Compound & Symmetry & Case & Theory & Lattice constant a [Å] & Lattice constant c [Å] & Mean distance from the doped site to its 4 nearest neighbours [Å] & Change in volume per atom [%] \\
\hline
In2Al2P3Sb & R3m & Te-on-Sb substitution, 1 in 4 & r2SCAN meta-GGA & 4.101 & 41.17 & 2.794 & -0.145 \\